Simulation summary

rutile TiO2 (P42/mnm), Os on Ti's site, charge +2, spin 1, about C2h symmetry, nucleus: O with 1 Os at 1.90 Å and 2 Ti at 2.07 Å, 1.9 Å from the atom with the most spin, mean of 2 alike by r2SCAN on HSE06 geometries (remark: in a test radical the isotropic part was over 25% off the all-electron value) -> isotropic ¹⁷O hyperfine coupling a -2.97 MHz, axial ¹⁷O hyperfine coupling b (A∥ = a + 2b) -5.44 MHz
amorphous Si3N4 substrate covered with NH2 at 4.3 per nm² and NH at 4.3 per nm², etch step (*N)2SiF2 + HF(g) → (*N)SiF3 + *NH (HF breaking the Si-N back bond, with a neighbouring group of the surface as the proton's relay; once the site has reacted with 1 HF), fourfold-coordinated Si, initially 1.59/1.60 Å from its F neighbors and 1.72/1.73 Å from its N neighbors, 1.73 Å bond dissociates, 1.16 nm² simulation cell by RPBE//r2SCAN+rVV10 (remark: not checked against measurements; one patch of a glass that a learned potential made; one site of one small amorphous model; the surface is metastable, as it has a lower form) -> adsorption energy before reaction (negative if bound) -0.40 eV, reaction energy (from the separated reactants to the product, at the best site found) -1.24 eV
gas-phase dissociative ionization e⁻ + SbCl2(NHtBu) → SbCl2 + NHtBu⁺ (rearranged) + 2 e⁻ by PBE0-D3(BJ)//ωB97X-D3(BJ) (remark: not checked against measurements) -> thermochemical threshold energy at 0 K 7.56 eV
NbSi2 (#180), B interstitial, P_B2H6 = P_H2 = 1 bar, solid solution only, compounds not considered by r2SCAN (remark: not checked against measurements; beyond the dilute limit, so only a formal value) -> log10 of the solubility in B atoms per host atom (400 °C) -1.8, log10 of the solubility in B atoms per host atom (800 °C) 0.7
amorphous GeS2 network, reaction S-S + H2O → S-OH + H-S of one molecule with one S-S bond, at one typical 2.06 Å bond, attacked S bonded to 1 S and 1 Ge, leaving S bonded to 1 S and 1 Ge at 102° to the bond by PBE0-D3(BJ) on r2SCAN+rVV10 geometries (remark: barely checked against measurements; a learned potential made the glass; probably about 0.2 eV too low, to judge by coupled cluster on molecules; the highest of 2 saddles) -> transition-state energy (relative to the free gas and the empty glass) 2.89 eV, activation barrier (from the molecule's lowest state beside the bond) 3.16 eV
AlH(CH3)2 on Al-terminated Al3Ta(110) with 8.6 preadsorbed CH3O per nm², supercell area of 1.4 nm² by rev-vdW-DF2 (remark: this method missed its lab check on clean surfaces; the surface itself rearranges; the layer rearranges into a higher form than its reference, and a lower one may exist; an adsorbed state may be short-lived; the layer has a lower arrangement that the search missed) -> adsorption energy (negative if bound) -0.56 eV
α-quartz SiO2, Ge–Mg complex (Ge(Si)–Mg(Si)), charge -1, spin 1/2, about C1 symmetry, nucleus: O with 1 Si at 1.61 Å and 1 Mg at 1.92 Å, 2.57 Å from the atom with the most spin by HSE06 (remark: HSE06, which gave the structure, may spread the hole too far) -> net p spin on the atom (in its PAW sphere) 0.324 electrons
antiparallel bilayer of CdI2-type ZnBr2 on HfSe2 midway between AbC AcB and AbC BaC stacking, site order bottom to top, uppercase = anion, coherently strained layers by LDA (remark: not checked against measurements) -> energy relative to AbC AcB stacking 18.49 meV per unit cell, interlayer spacing between the facing atomic planes 3.175 Å, electrostatic potential step (vacuum above minus below) 123.2 mV
TiC (#225), Ge dopant on a C site by PBEsol on r2SCAN geometries (remark: not checked against measurements) -> solution energy (against bulk Ge and diamond) 3.36 eV
gas-phase dissociative ionization e⁻ + Fe(cod) → Fe + cod⁺ + 2 e⁻, cod: 1,5-cyclooctadiene by PBE0-D3(BJ)//ωB97X-D3(BJ) (remark: not checked against measurements) -> thermochemical threshold energy at 0 K 9.42 eV
NO adsorbed on Ir(111) precovered with 1.9 hfac per nm², 1.61 nm² cell, hfac: hexafluoroacetylacetonate by optB88-vdW//rev-vdW-DF2 (remark: the same calculation in rev-vdW-DF2 missed its lab check on clean surfaces; the clean surface's cell may differ in width) -> change in adsorption energy from the clean surface (positive if weaker) 0.11 eV
reaction Ti(C6H6)2* → Ti(cyclo[CCHCHCHCHCH])(C6H6)* + H* on Si-terminated C54-TiSi2(111) precovered with 8.8 Cl per nm², supercell area of 1.82 nm² by optB88-vdW//rev-vdW-DF2 (remark: the same calculation in rev-vdW-DF2 missed its lab check on clean surfaces' barriers; the layer has a lower arrangement that the search missed; the barrier may be far too high, as the path may not begin at the reactant's lowest pose; the surface itself rearranges; the layer rearranges into a higher form than its reference, and a lower one may exist; may include a further rebuilding of the surface; any barrier to entering the layer is left out; only an estimate, as no saddle converged) -> energy of the transition state relative to the gas-phase reactant -0.58 eV
BeTe (#216), under [111] uniaxial tensile stress by r2SCAN -> strain energy (at 1% tensile strain) 0.8 meV/atom, strain energy (at 2.5% tensile strain) 5.2 meV/atom, strain energy (at 5% tensile strain) 19.8 meV/atom, strain energy (at 7.5% tensile strain) 42.6 meV/atom, strain energy (at 10% tensile strain) 71.6 meV/atom, strain energy (at 12.5% tensile strain) 104.4 meV/atom
IrSi (Pnma), Ag migration by the vacancy mechanism, on Ir's site, paired with a vacancy of Ir, axes b < a < c by PBEsol on r2SCAN geometries (remark: the same calculation in r2SCAN missed its lab check; an upper bound) -> activation energy of diffusion at a fixed vacancy concentration 3.10 eV
reaction Rh(cod)(Cp)* → Rh(Cp)* + cod* on Rh(211) precovered with 1.1 (Cp) per nm², 1.78 nm² cell, cod: 1,5-cyclooctadiene by rev-vdW-DF2 (remark: this method missed its lab check on clean surfaces' barriers; DFT didn't follow the whole path; the clean surface's value is doubtful) -> energy of the transition state less that on the clean surface, both relative to the gas 0.67 eV
BiSbTe3 (#10), Pt dopant on a Sb site, atomically ordered alloy, growth limit most favourable to defect formation, platinum and antimony chemical potentials of -1.14 and -0.23 eV, respectively, measured from the elements by r2SCAN+rVV10 with HSE06 band edges (remark: an unsure finite-size correction; not checked against measurements) -> formation energy with Fermi level at valence band top (charge +1) 1.02 eV, formation energy with Fermi level at valence band top (charge 0) 1.42 eV, formation energy with Fermi level at valence band top (charge -1) 1.76 eV, formation energy with Fermi level in mid gap 1.32 eV
amorphous In-Ga-Zn-O (In:Ga:Zn = 4:1:1), O atom (bonded to 3 In and 1 Zn at 2.02 to 2.28 Å), defect-free, melt-quenched sample 6 by HSE06 on r2SCAN geometries (remark: such values missed their lab check; a learned potential made the glass) -> quadrupole coupling C_Q of ¹⁷O 2.95 MHz
Mg/Ti co-substituted wurtzite Al0.67Sc0.33N with cation-site fractions of 4.17% Mg and 4.17% Ti, stress-free, single Al28Sc16Ti2Mg2N48 special quasirandom structure, collective polarization reversal through the hexagonal-BN-like intermediate by PBEsol (remark: the same calculation in r2SCAN+rVV10 missed its lab check; real films switch at far lower fields) -> intrinsic coercive field from the path's steepest slope (forward) 5.8 MV/cm, intrinsic coercive field from the path's steepest slope (backward) 5.1 MV/cm
free-standing Hf0.5Zr0.5O2 slab (parent phase: tetragonal P42/nmc, orientation: (001), cation layers: 8), orientation given in the axes of a 3.6 × 3.6 × 5.2 Å cell, Hf planes alternating with Zr planes, 2 H2O per surface, in-plane cell area 26 Å² by r2SCAN on r2SCAN+rVV10 geometries (remark: not checked against measurements; it may have no barrier to the lower form; only metastable) -> energy relative to the bulk monoclinic (P21/c) phase and free H2O at 0 K 109.6 meV per cation
Ge (#227), ordered alloy with Pb substituting for 1 of 16 Ge atoms, charge-neutral Ge15Pb cell with F-43m symmetry, sheared on the (111) plane in the [11-2] direction, remaining stresses relaxed to zero by r2SCAN -> distance between the Ge-Pb neighbours that the load stretches most (at 17.5% shear strain) 2.660 Å, distance between the Ge-Pb neighbours that the load stretches most (at 21% shear strain) 2.674 Å, distance between the Ge-Pb neighbours that the load stretches most (at 24.5% shear strain) 2.698 Å, distance between the Ge-Pb neighbours that the load stretches most (at 28% shear strain) 2.719 Å, distance between the Ge-Pb neighbours that the load stretches most (at 31.5% shear strain) 2.738 Å, distance between the Ge-Pb neighbours that the load stretches most (at 35% shear strain) 2.763 Å
Si-I, Au–Mn complex (Au(Si)–Mn(i)), charge 0, spin 2, about Cs symmetry, nucleus: Mn with 9 Si at 2.50 to 2.77 Å and 1 Au at 2.54 Å, part of the defect and with the most spin by PBEsol on HSE06 geometries (remark: transition-metal guests' couplings missed their lab check; sensitive to the k-mesh; rough, as it's sensitive to the k-mesh; the orbital term is left out, and may be large) -> isotropic ⁵⁵Mn hyperfine coupling a -12.2 MHz, axial ⁵⁵Mn hyperfine coupling b (A∥ = a + 2b) 6.51 MHz
In-Zn-O in the amorphous phase (In:Zn at. ratio 1:3), O atom (of a hydroxyl; neighbours Zn at 1.94 Å (which has 4 O), In at 2.07 Å (6 O); H at 1.001 Å; 1.0 Å from the defect) at interstitial H (charge +1; as a hydroxyl; nearest metals Zn at 2.4 Å, Zn at 2.5 Å, In at 2.6 Å, In at 2.9 Å and Zn at 2.9 Å) by HSE06 ΔSCF on r2SCAN geometries (remark: a learned potential made the glass; includes a lasting rearrangement of the glass; without the cell's charged background, about 0.2 eV higher per unit of positive charge) -> core-level O 1s binding-energy shift (relative to its element's mean in the defect-free film) 0.81 eV
TaN (#187), Br interstitial, kick-out configuration with Br on the N site, in equilibrium with 1 bar HBr and 1 bar H2, provided no compound precipitates by RPBE on rescaled r2SCAN geometries (remark: not checked against measurements; the small cell strains the interstitial, raising its energy) -> log10 of the solubility in Br atoms per host atom (100 °C) -168.6, log10 of the solubility in Br atoms per host atom (400 °C) -95.9, log10 of the solubility in Br atoms per host atom (800 °C) -62.1
interface-adjacent O vacancy for o-Hf0.5Zr0.5O2(100) on a-Al2O3, 5.9 Å into the orthorhombic Hf0.5Zr0.5O2 from interface 1, total charge 0, reaction: among the atoms of the O vacancy + H2, a step that breaks Zr-H and Hf-H and forms Hf-H by HISS (remark: one path at one site in one model; a more direct path may be much lower; the start was held apart, and is no minimum; a doubtful saddle; no saddle lies above both ends; not checked against measurements) -> forward barrier 0.00 eV
4H-SiC (#186), P dopant on a Si site adjacent to a vanadium dopant on a Si site, 4H polytype, charge 0, spin 1, on the quasi-cubic site of Si and the quasi-cubic site of Si, about C1 symmetry, nucleus: V with 4 C at 2.01 to 2.06 Å, part of the defect and with the most spin by PBEsol on HSE06 geometries (remark: not checked against measurements; the sign means little, as η is near 1) -> quadrupole coupling eQVzz/h of ⁵¹V 1.35 MHz
reaction Sc(Me-amd)Cp2* → Sc(CH3NC(CH3)NCH2)Cp2* + H* on Al/Sc-terminated Al3Sc(111) precovered with 2.0 Me-amd per nm², 2.03 nm² cell, Me-amd: N,N'-dimethylacetamidinate by RPBE//rev-vdW-DF2 (remark: the reactant is unbound in this method, so this means little) -> activation barrier from the adsorbed reactant 1.22 eV
Pd2Si (#189), Be interstitial by PBEsol on r2SCAN geometries (remark: not checked against measurements) -> solution energy (against bulk Be) -0.09 eV
bare monoclinic ZrO2(-111) substrate, ordered monolayer of the phosphonic acid C11H25O4P (R-PO(OH)2 → RPO3H* + H*, R = 11-hydroxyundecyl, H* on a surface anion), 1-molecule cell, 2.25 molecules/nm² by BEEF-vdW on rev-vdW-DF2 geometries (remark: this kind of calculation missed its lab check; such changes were mostly too negative; protons moved, so the layer isn't quite the equation's product) -> change in work function on coating (the step in the vacuum level, with no band bending) -0.30 eV
amorphous In-Ga-Zn-O (In:Ga:Zn = 3:1:1), O atom (neighbours Zn at 2.07 Å (which has 4 O), In at 2.10 Å (5 O), In at 2.27 Å (4 O), In at 2.29 Å (6 O); 1.7 Å from the defect) at an O vacancy (charge +2; the missing O was bonded to 2 In and 2 Zn; nearest metals In at 2.0 Å, In at 2.2 Å, Zn at 2.6 Å, Zn at 2.9 Å and Zn at 3.1 Å), broadening = 1 eV, energy calibrated to expt. ZnO peak by r2SCAN with a full core hole (remark: such values missed their lab check; a learned potential made the glass; includes a lasting rearrangement of the glass) -> onset of the O K-edge absorption (where the cross-section reaches 0.25 Mb) 531.21 eV, centroid of the O K-edge absorption (over 528 to 548 eV) 538.31 eV, peak energy of the O K-edge absorption (1st of 4 peaks) 532.8 eV, peak energy of the O K-edge absorption (2nd of 4 peaks) 535.1 eV, peak energy of the O K-edge absorption (3rd of 4 peaks) 539.2 eV, peak energy of the O K-edge absorption (4th of 4 peaks) 544.7 eV
In-Ga-O in the amorphous phase (In:Ga at. ratio 3:1), O atom (bonded to 4 In; 3.56 Å from the defect) at an O vacancy (charge 0; the missing O was bonded to 3 In and 1 Ga; nearest metals In at 1.5 Å, In at 2.4 Å, Ga at 2.5 Å, In at 2.6 Å and In at 2.8 Å) by r2SCAN (remark: such values missed their lab check; a learned potential made the glass; it may ionize in a larger cell; includes a lasting rearrangement of the glass) -> quadrupole coupling C_Q of ¹⁷O 1.15 MHz, field-gradient asymmetry η 0.85
sinoite (Si2N2O), B–F complex (B(Si)–F(O)), charge -1, spin 1/2, about C1 symmetry, nucleus: Si with 1 F at 1.69 Å and 3 N at 1.79 to 1.91 Å, with the most spin by HSE06 (remark: this charge is never the stable one; the isotropic part lacks core polarization) -> isotropic ²⁹Si hyperfine coupling a -1017 MHz, axial ²⁹Si hyperfine coupling b (A∥ = a + 2b) -44.6 MHz
amorphous In-Ga-Zn-O (In:Ga:Zn = 1:1:2), O atom (bonded to 1 In, 1 Ga and 1 Zn; 2.78 Å from the defect) at an O vacancy with one H 3.4 Å away (charge -1; as H on metal; the missing O was bonded to 1 Ga and 3 Zn; the metals nearest to the vacant site are Zn at 1.5 Å, Ga at 1.6 Å, Zn at 2.8 Å, Zn at 3.3 Å and Zn at 3.4 Å) by r2SCAN (remark: such values missed their lab check; a learned potential made the glass; metals trap two of the electrons, and in HSE06 such forms are almost never as stable as charge +1) -> quadrupole coupling C_Q of ¹⁷O 4.41 MHz, field-gradient asymmetry η 0.43